Calculated properties

[r2SCAN on r2SCAN+rVV10 geometries] amorphous Al2O3 with 7.2 F per nm², Cl atom (bonded to Ti; Cl-Ti 2.25 Å) of intact adsorbed TiCl4, coverage 0.90 per nm² (remark: one small patch, and a learned potential made the glass; the surface is metastable, as it has a lower form; partly dissociated, with a bond stretched by over 18%; a bond of the surface opens): initial-state Bader charge of Cl (no core hole) = -0.56 e, Cl Bader charge (core-hole state, incl. hole charge) = 0.09 e, core-hole-induced increase in the adsorbate's Bader electron count (overestimates CT) = 0.16
[ωB97M-V//r2SCAN+rVV10] N,N'-diisopropyl-N'',N''-dimethylguanidine adsorbed on α-cristobalite SiO2(101) with 4.9 single silanols per nm², coverage 0.61 per nm², reacted: C9H22N3 (with H from the surface, unbound) (remark: the same calculation in r2SCAN+rVV10 missed its lab check; other products may be lower): energy change on reactive adsorption of the gas-phase molecule (negative if exothermic) = -1.48 eV
[RPBE//rev-vdW-DF2] I atom transfer from adsorbed SiF₂I to the Si-terminated (112) surface of tetragonal MoSi₂, leaving SiF₂* (remark: not checked against measurements): energy of reaction with all species adsorbed separately = -0.17 eV
[r²SCAN] Σ37 (743)[-111] symmetric tilt grain boundary in bcc Mo (remark: this method missed its lab check): GB energy = 1.596 J m⁻², excess volume per unit area = 0.15 angstrom